DFT results

PBEsol + defect scattering theory run on Al₃Lu (space group Pm-3m) (remark: not checked against measurements; this defect holds the excess only above a site fraction of about 6e-09 at 400 °C) finished: ρ_0 per at.% excess Lu (dilute limit, Lu_Al antisites) = 18.6 μΩ-cm